Calculated properties

* Na3In3HfS8 in R-3m: r2SCAN shifted to the HSE06 gap refractive index at 589 nm (across c) 2.64, refractive index at 589 nm (along c) 2.36
* C₃₈H₃₀CuN₄O₄ in P1̄, #2: r2SCAN+rVV10 shifted to the HSE06 gap refractive index at 589 nm (at 56° from b) 1.70, refractive index at 589 nm (at 14° from a) 2.02, refractive index at 589 nm (at 37° from b) 2.27
* V7(PO4)6 in P-1: r2SCAN+U shifted to the HSE06 gap refractive index at 589 nm (at 4° from b) 1.15, refractive index at 589 nm (at 11° from a) 1.56, refractive index at 589 nm (nearly perpendicular to the ab plane) 1.74
* ReY₆O₁₂ in R3̄, #148: r2SCAN shifted to the HSE06 gap refractive index at 589 nm (across c) 2.09, refractive index at 589 nm (along c) 2.06